Compound, System, Method, Remark, Result
unpassivated β-Si3N4 (0001) surface, "etch step *NH + HBr(g) → Br (on 1 Si) + *NH-H (HBr splitting its H-Br bond; once the site has reacted with 1 HBr), 1.50 nm² supercell", rev-vdW-DF2//r²SCAN+rVV10, "not checked against measurements; the surface is metastable, as it has a lower form", barrier height ΔE‡ above the adsorbed pre-reaction complex 0.10 eV; transition state energy ETS referenced to the free reactants -0.72 eV; ΔE‡_rev 1.14 eV
cubic indium oxide, "Rh-for-In substitution, In site with S6 symmetry, neutral charge state, defect concentration 1 × 10²⁰ cm⁻³", r²SCAN + T-matrix and Boltzmann transport, this method missed its lab check, average inverse phonon lifetime due to defects at 0.5 THz 0.0088 ns⁻¹; average inverse phonon lifetime due to defects at 1 THz 0.11 ns⁻¹; average inverse phonon lifetime due to defects at 1.5 THz 0.50 ns⁻¹; average inverse phonon lifetime due to defects at 2 THz 1.6 ns⁻¹; average inverse phonon lifetime due to defects at 3 THz 20 ns⁻¹; average inverse phonon lifetime due to defects at 4 THz 28 ns⁻¹
"amorphous multicomponent oxide with In, Ga and Zn cations in a mole ratio of 1:3:2", "Zn atom (bonded to 4 O; 3.18 Å from the defect) at an O vacancy holding one H (charge -1; as H on metal; the missing O was bonded to 1 In, 1 Ga and 1 Zn; nearest metals Zn at 1.5 Å, Ga at 1.6 Å, In at 2.4 Å, Ga at 3.1 Å and Zn at 3.3 Å)", LAK on r²SCAN geometries, "such values missed their lab check; a learned potential made the glass; the structure isn't a minimum in HSE06; metals trap two of the electrons, and in HSE06 such forms are almost never as stable as charge +1", ⁶⁷Zn quadrupole coupling C_Q (eQV_zz/h) 20.3 MHz
van der Waals heterostructure of monolayer WS2 on polar monolayer Al2Se3 (α-In2Se3 structure), "√3×√3 polar layer rotated 30° and strained to the 2×2 WS2 lattice, octahedrally coordinated side toward the overlayer, polarization away from it", rev-vdW-DF2 with spin-orbit coupling, not checked against measurements, valence band maximum of WS2 relative to that of the polar layer 0.596 eV; valence band edge Ev of WS2 referenced to the vacuum level beneath the polar layer -3.882 eV
silicon, "substitutional Sb atom, q = +1", PBEsol (partly with r²SCAN force constants) + T-matrix, not checked against measurements, phonon-scattering resonance frequency f_res 2.5 THz
reaction Rh(Me-amd)(CO)2* → Rh(CH3NC(CH2)NCH3)(CO)2* + H* on Si-terminated MnP-type RhSi(011) (axes b < a < c), "Me-amd: N,N'-dimethylacetamidinate", optB88-vdW//rev-vdW-DF2, the same calculation in rev-vdW-DF2 missed its lab check, "reaction barrier measured from the adsorbed reactant 1.14 eV; apparent activation barrier, referenced to the gas-phase reactant -2.47 eV"
gas-phase complex formed between TiBr4 and CH3CH(CH3)OH before protolysis releases HBr and leaves Ti(CH3CH(CH3)O)Br3, calculated as a singlet, ωB97X-D3(BJ), -, Ti–Br distance (bond broken in the reaction) 2.38 Å; bond order (Mayer) of the Ti–Br bond broken on going from reactants to products 1.05; H–O distance (bond broken in the reaction) 0.97 Å; bond order (Mayer) of the H–O bond broken on going from reactants to products 0.93; Ti-O bond distance (bond that forms during the reaction) 2.17 Å; Ti-O Mayer bond order (bond formed by the reaction) 0.33
amorphous-phase InGaZnO4, "In atom (neighbours O at 2.08, 2.14, 2.21, 2.26 and 2.28 Å; H at 1.89 Å; nearest metal Zn at 3.02 Å; 1.89 Å from the defect) at an O vacancy holding two H (charge 0; as two H on metals; the missing O was bonded to 3 In and 1 Zn; nearest metals Zn at 1.9 Å, In at 2.2 Å, In at 2.2 Å, In at 2.3 Å and Zn at 3.0 Å)", r²SCAN, "such values missed their lab check, which had only other elements; a learned potential made the glass", C_Q(¹¹⁵In) 219 MHz; EFG tensor asymmetry 0.07
"HfCp2Cl2 adsorbed on Mo(110), with half a layer of O in threefold hollows (2×1)", "non-dissociative adsorption, θ = 0.89 nm⁻²", r²SCAN+rVV10, not checked against measurements, "electronic adsorption energy ΔE_ads, exothermic negative -1.89 eV"
amorphous In-Ga-Zn oxide (In:Ga:Zn = 3:2:1), "O atom (bonded to 1 In, 1 Ga and 1 Zn; to 2 In, 1 Ga and 1 Zn without the defect; 2.85 Å from the defect) at an O vacancy (charge 0; the missing O was bonded to 3 In and 1 Ga; nearest metals In at 1.4 Å, Ga at 2.1 Å, In at 2.3 Å, In at 2.6 Å and Zn at 3.3 Å)", r²SCAN, not checked against measurements; a learned potential made the glass; it may ionize in a larger cell; with the core hole its sign may differ, "O 1s BE shift (initial state only) vs. mean O BE of the defect-free film 0.02 eV; O 1s BE shift (initial state only, same atom, defective minus pristine) -0.16 eV"
"GeH4 adsorbed on chlorinated monoclinic HfO2(-111), with 2.3 terminal Cl and 6.9 bridging Cl per nm²", "coverage 0.76 per nm², intact", r²SCAN+rVV10, not checked against measurements, "electronic adsorption energy ΔE_ads, exothermic negative -0.19 eV"
the gas-phase reaction VMe4 + NH3 → VMe3(NH2) + CH4, -, ωB97M(2)//PBE0-D3(BJ), not checked against measurements; the barrier from the reactants' complex may be much higher, "HTS − ΣH(separated reactants) at 298 K, one step 62.7 kJ/mol"
HfF4(100), "reaction Hf(TMEDA)* + 4 F* → Hf vacancy + HfF4(TMEDA)(g) (TMEDA = tetramethylethylenediamine) at a top Hf atom (originally bonded to 6 F), 1.52 nm² cell", ωB97M-V//r²SCAN+rVV10, not checked against measurements, etch product desorption energy 3.72 eV
regular Si-Si bond with added NH near the interface of Si4O5N2 on Si(001), "d_int = 1.0 Å (in Si, from interface #1)", HSE06, one site in one model, total spin magnetisation in charge state 0 0.00 Bohr magnetons
isolated Mo atom on substrate-free 1T-SnS2 single layer with a cross-layer S vacancy pair on nearest-neighbour top and bottom sites, -, RPBE on r²SCAN+rVV10 geometries, the same calculation in r2SCAN+rVV10 missed its lab check, "ETS − E_free atom for penetration through the sheet -3.29 eV; energy difference between the penetration transition state and an adatom on the pristine sheet, positive if the transition state is higher 0.37 eV"
interstitial oxygen in an m-HfO2(010) stack contacted on both sides by W(110) electrodes, "1.6 Å from the outermost atomic plane of the electrode at interface 2, 9.4×10¹³ cm⁻²", HSE06, one site in one model; not checked against measurements, "formation energy at the metal gate Fermi level, chemical potential from O2 molecules -4.09 eV"